Simulation summary

Ag2CuPuCl8 (P-1) by HSE06 -> calculated band gap 1.37 eV
BaCaMgIn (F-43m) by r2SCAN -> interband ε2 (3 eV) 5.2, interband ε2 (5 eV) 3.9
Sc4Si3 (I-43d, cubic) by r2SCAN -> states at the Fermi level 0.13 per eV per atom
Ge2O5Sr (Cmce, orthorhombic) by HSE06 -> calculated least direct gap 4.12 eV, calculated band gap with spin-orbit coupling 4.12 eV
Ca2NiRh3Sn4 (P-4m2) by r2SCAN -> permittivity at 633 nm (ε1) -6.7, permittivity at 633 nm (ε2) 11
Ti2Ge (P63/mmc) by r2SCAN -> magnetic moment 0.00 μB per atom
BaCa2(AsO4)2 (R-3) by r2SCAN -> elastic constant (C11) 139 GPa, elastic constant (C12) 71.1 GPa, elastic constant (C13) 57.5 GPa, elastic constant (C33) 143 GPa, elastic constant (C44) 50.2 GPa, elastic constant (C14) -19.4 GPa
AgAu3Mg2Y3 (Amm2, orthorhombic) by r2SCAN -> electrons per atom (filled shells, Y 4d) 2.2, band centre from the Fermi level (filled shells, Y 4d) -2.19 eV, electrons per atom (filled shells, Ag 4d) 9.8, band centre from the Fermi level (filled shells, Ag 4d) -4.94 eV, electrons per atom (filled shells, Au 5d) 9.6, band centre from the Fermi level (filled shells, Au 5d) -5.16 eV
Bi2GaGe2Pt7 (I4/mmm, tetragonal) by r2SCAN -> colour CIELAB (L*) 82, colour CIELAB (a*) -3, colour CIELAB (b*) -1, colour CIELAB (C*) 4
P2S3 (diphosphorus trisulfide) (Pmn2_1, orthorhombic) by r2SCAN+rVV10 -> mean Bader charge (P) 0.88 e, mean Bader charge (S) -0.59 e
CoCr2Ir (I4/mmm, tetragonal) by r2SCAN -> electrons per atom (filled shells, Cr 3d) 5.0, band centre from the Fermi level (filled shells, Cr 3d) -2.02 eV, electrons per atom (filled shells, Co 3d) 7.7, band centre from the Fermi level (filled shells, Co 3d) -2.42 eV, electrons per atom (filled shells, Ir 5d) 8.0, band centre from the Fermi level (filled shells, Ir 5d) -3.36 eV
La3Sb2Te (Immm, orthorhombic) by r2SCAN+rVV10 -> permittivity at 633 nm (ε1) 10, permittivity at 633 nm (ε2) 7.3